{"formula": "Cu2ZnGeTe4", "sg": "I-42m", "case": "-1% biaxial strain in the (100) plane", "xc": "PET-OMat-S (machine-learned potential)", "E_strain [meV/atom]": 1.157, "half-trace of the in-plane stress tensor (compression negative) [GPa]": -0.649}
{"formula": "21R-SiC", "case": "+1.6% (0001) biaxial strain", "xc": "DFT (PBE)", "strain component in the direction normal to (0001) [%]": -0.294}